Sn2Si3O10 [C2], on the lattice of Ge2Si3O10 by r²SCAN (remark: doubtful) -> harmonic mean of the directional hole effective masses 4.076 m0
CuAu-ordered In₀.₅Ga₀.₅P by GFN1-xTB (tight binding) -> GH 32.32 GPa, E_VRH 84.38 GPa, c11 120.8 GPa, c12 38.45 GPa, c13 57.20 GPa, c33 102.8 GPa